{"formula": "TaC", "sg": "Fm-3m", "case": "free-standing 0.64 nm thick (111) film, 5 atomic layers, both faces Ta-terminated, 300 K, current along [1-21]", "xc": "RPBE on rescaled r2SCAN geometries", "remark": "not checked against measurements", "width-normalized ballistic conductance [G₀/nm]": 6.99, "ballistic electrical conductance divided by cross-section area [×10¹⁵ S/m²]": 0.834, "ballistic conductance per unit area normalised by its bulk value": 0.764, "conductivity relative to bulk at the same constant relaxation time": 0.357}
{"formula": "2×1-reconstructed Si(100) slab with both atoms of every dimer singly F-terminated", "case": "O atom (in C5H2F6O2; bonded to C, and to Si of the surface; accepting an H bond from O) of reacted hexafluoroacetylacetone (enol) (inserted into a surface Si-Si bond), coverage = 0.85/nm2", "xc": "PBEsol ΔSCF on r2SCAN+rVV10 geometries", "remark": "its lab check passed, but had no case like this; other products may be lower", "BE(O 1s) relative to E_vac of the surface prior to adsorption (single-line experimental calibration) [eV]": 538.48}
{"formula": "bixbyite In2O3", "sg": "Ia-3", "case": "Co on In's site, on the In site with 6 O neighbours at a mean 2.18 Å, net spin 4 μB at charge 0 and 3 μB at charge -1", "xc": "HISS", "remark": "such values missed their lab check", "vertical optical emission energy, conduction band to defect, charge 0 before capture [eV]": 0.35, "vertical optical ionization energy, electron to the conduction band, initial charge state -1 [eV]": 2.37}
{"formula": "monoclinic HfO2", "sg": "P21/c", "case": "In on Hf's site next to Nb on Hf's site, in its lowest form at each charge", "xc": "DD-r2SCAN", "remark": "the supercell may bias an open shell's anisotropy; not checked against measurements", "change in formation energy per unit tensile biaxial strain in the (001) plane for charge state -1 with the Fermi level at the valence band maximum [meV/%]": -30, "strain coefficient of the formation energy for uniaxial stress along [100], tension positive, charge state q = -1, EF = VBM [meV/%]": -50}
{"formula": "4H-silicon carbide", "case": "Be_Si–B_C pair, 4H polytype, charge 0, spin 1/2, on the hexagonal site of Si and the quasi-cubic site of C, about Cs symmetry, nucleus: Si with 3 C at 1.87 to 1.90 Å and 1 B at 1.93 Å, 1.93 Å from the atom with the most spin", "xc": "DD-PBE0 on HSE06 geometries", "remark": "this charge is never the stable one; probably depends on the cell's size; the isotropic part lacks core polarization", "Si-29 contact hyperfine constant [MHz]": 8.83, "silicon-29 dipolar hyperfine coupling constant (A∥ − A_iso)/2 [MHz]": 0.28}
{"formula": "bare Ir(111)", "case": "band of the C-H stretch of CH2 bonded to C and Ir (the lower in wavenumber of 2 such; one mode per cell) at the reacting site after the step ZnEt* → Zn* + Et* (earlier: ZnEt2 dissociates at its bond to Et), 1.0 nm² cell", "xc": "DFT (PBEsol)", "remark": "such values missed their lab check in r2SCAN+rVV10; the product may have lower forms", "harmonic vibrational frequency [cm-1]": 2827}
{"formula": "calcium fluoride", "sg": "Fm-3m", "case": "La_Ca center, total spin moment of 1 μB in the 0 charge state and 0 μB in the -1 charge state, with a metastable structure in the 0 charge state", "xc": "HSE06 hybrid DFT", "remark": "such barriers missed their lab check, and real ones can be far lower", "classical barrier to electron trapping by the defect in charge state 0, from configuration-coordinate curves [eV]": 0.02, "activation barrier for capture of an electron at charge 0, Marcus model [eV]": 0.02}
{"formula": "a-SiO2 with F at an areal density of 4.1 × 10¹⁴ cm⁻²", "case": "etch step (*O)2SiF2 + HF(g) → (*O)SiF3 + *OH (HF breaking the Si-O back bond; once the site has reacted with 1 HF), fourfold-coordinated Si, initially 1.56/1.57 Å from its F neighbors and 1.60/1.60 Å from its O neighbors, 1.60 Å bond dissociates, 1.45 nm² simulation cell", "xc": "RPBE//r2SCAN+rVV10", "remark": "not checked against measurements; one patch of a glass that a learned potential made; one site of one small amorphous model; the surface is metastable, as it has a lower form", "E_ads of the reactant (negative if bound) [eV]": 0.15, "product energy relative to the separated reactants [eV]": 0.04, "relative energy of the product at the best site found (separated reactants as zero) [eV]": -0.25}
{"formula": "splitting of surface-bound N2H4 into 2 surface-bound NH2 fragments on the (110) face of molybdenum already carrying 4.5 N(CH3)2 per square nanometer", "case": "1.12 nm² surface supercell", "xc": "optB88-vdW//rev-vdW-DF2", "remark": "the same calculation in rev-vdW-DF2 missed its lab check on clean surfaces' barriers; the barrier may be too high, as the path starts above the reactants' lowest state; the layer rearranges into a higher form than its reference, and a lower one may exist", "ETS(covered) − ETS(clean), both relative to the gas phase [eV]": 1.52}
{"formula": "Ag at the Σ9 symmetric tilt grain boundary with [1-10] tilt axis and (221) habit plane in fcc Rh", "case": "1 solute atom per 0.87 nm²", "xc": "DFT (PBEsol)", "remark": "the same calculation in r2SCAN missed its lab check", "minimum segregation energy over all sites, relative to a substitutional site in bulk Rh (negative if bound) [eV]": -0.33}
{"formula": "Si0.5Ge0.5(100)-(2×1), with one H on each dimer atom", "case": "S atom (in F3S; bonded to 3 F, and to Ge of the surface) of reacted SF4 (split into F3S (on Ge) and F (on Si)), coverage 0.82 per nm²", "xc": "r2SCAN ΔSCF on r2SCAN+rVV10 geometries", "remark": "not checked against measurements; one random arrangement of the alloy; other products may be lower", "initial-state contribution to the S 2p3/2 core-level shift relative to S bonded to 4 F in gas-phase SF4 [eV]": -3.11}
{"formula": "amorphous mixed oxide of indium, gallium and zinc in the atomic proportions 4:1:1", "case": "O atom (bonded to 3 In; 3.67 Å from the defect) at interstitial H (charge -1; as a hydroxyl; nearest metals In at 2.6 Å, In at 2.7 Å, In at 2.7 Å, In at 2.7 Å and In at 2.7 Å)", "xc": "r2SCAN meta-GGA", "remark": "such values missed their lab check; a learned potential made the glass; the structure isn't a minimum in HSE06; it may ionize in a larger cell; metals trap two of the electrons, and in HSE06 such forms are almost never as stable as charge +1", "electric quadrupole coupling constant C_Q of the O-17 nucleus [MHz]": 3.50, "quadrupole asymmetry parameter η": 0.71}